DFT results

Compound & Space group & Method & Remark & Alloy formation enthalpy from the C2/m parent compounds Pb₄S₃Se and Sn₄S₃Se [meV per atom] \\
\hline
monoclinic Sn₃PbS₃Se & Cm & DFT (PBEsol) & doubtful: the cell and its end members may not have kept one structure & 2.182 \\
monoclinic ordered SnPbS₁.₅Se₀.₅ & Cm & HSE06 hybrid DFT & doubtful: the cell and its end members may not have kept one structure & -0.072 \\